Calculated properties

Compound, Space group, Case, Functional, Work function [eV]
ordered Ta0.1Nb0.9, P4/mmm, "(101) facet, t_film = 12.8 Å", DFT (r2SCAN), 3.60